{"formula": "breakdown of SiH(CH3)3 already adsorbed on ruthenium (0001) into SiH(CH3)2* and CH3*", "xc": "r2SCAN+rVV10//rev-vdW-DF2", "remark": "the same calculation in rev-vdW-DF2 missed its lab check; it probably has a faster way to split", "Ea from the adsorbed reactant [eV]": 0.55, "transition-state energy relative to the gas-phase reactant [eV]": -0.03}
{"formula": "the reaction BBB* → B2* + B* on Mo(110)", "xc": "RPBE//rev-vdW-DF2", "remark": "a much lower path may exist", "Ea from the adsorbed reactant [eV]": 1.25}